First-principles data

Q: What does DFT (LDA) give for Co-site Fe (Fe_Co) in orthorhombic CoNiF4 (space group No. 65) (1/4 substitution) (remark: doubtful: it includes the strain energy of another functional's geometry)?
A: The substitutional energy is -0.92 eV.